1. otherwise H-passivated (110) surface of Si, band of the bend of SiH bonded to Si (one mode per cell) at the reacting site after the step Si2H5* → SiH* + SiH4(g) (at two bonded surface atoms (Si-Si2H5 and Si-H)), 1.3 nm² per periodic cell: rev-vdW-DF2 (remark: the product may have lower forms) harmonic frequency 542 cm⁻¹
2. α-cristobalite SiO2(101) with 4.9 Si-CH3 per nm², band of the antisymmetric deformation of CH3 bonded to Si (16 modes per cell), 1.6 nm² per periodic cell: r²SCAN+rVV10 (remark: such values missed their lab check in r2SCAN+rVV10) intensity-weighted ⟨ν̃_harm⟩ 1431 cm⁻¹, ω_harm (D in place of H) 1033 cm⁻¹